Simulation summary

clean Ru(0001), band of the C-C stretch of CH bonded to two C and Ru (the highest in wavenumber of 5 such; 2 modes per cell) at the reacting site after the step RuCp2 → Ru(C5H5)* + C5H5*, lateral cell size 1.0 nm²
functional: rev-vdW-DF2
remark: the product may have lower forms
mean length of the stretching bonds: 1.431 Å

amorphous SiO₂ surface model (OH coverage = 4.1 nm⁻²), band of the O-H stretch of hydrogen-bonded OH bonded to Si (the lower in wavenumber of 2 such; one mode per cell) at the reacting site before the step O-H* + SiMe3(NC4H8) → O-SiMe2(NC4H8)* + CH4, lateral cell size 1.5 nm²
functional: r2SCAN+rVV10
remark: one small patch, and a learned potential made the glass
mean length of the stretching bonds: 0.973 Å
Cartesian force constant between the bond's two atoms (along the bond): 42.7 eV/Å²
hydrogen-bond length from H to O: 1.70 Å

Al₂O₃(0001) (α phase, bare surface), band of the Mo-O stretch of O bonded to two Al and Mo (mixed with the skeletal bend at Al bonded to six O; one mode per cell) at the reacting site after the step MoF6 → MoF5* + F*, lateral cell size 1.4 nm²
functional: DFT-PBEsol
remark: the product may have lower forms
mean length of the stretching bonds: 1.816 Å

clean Ir(111), band of the Ir-F stretch of F bonded to Ir (one mode per cell) at the reacting site after the step MoF6 → MoF5* + F*, lateral cell size 1.0 nm²
functional: rev-vdW-DF2
remark: the product may have lower forms
mean length of the stretching bonds: 1.960 Å